Calculated properties

## F2 on the 2×1 Si(100) surface, each dimer half OH- and half H-terminated, with the OH ends all on one side of the row, coverage 0.85 per nm², reacted: split into 2 × F (on Si), 1 F-F bond opened
r2SCAN+rVV10 results
vacuum level shift on adsorption: 0.22 eV